First-principles data

Ba3Cu2RuO9 (P-3m1) by DFT (r2SCAN) -> mean Ba on-site force constant 118 N/m, mean Cu on-site force constant 170 N/m, mean Ru on-site force constant 461 N/m, mean O on-site force constant 113 N/m